DFT (r2SCAN) run on rhombohedral gallium actinium oxide GaAcO3 [R-3c] finished: effective mass of electrons = 0.32 m0
r2SCAN+rVV10 run on tetragonal RbNaHF [P4/nmm] finished: heat of formation = -1.59 eV per atom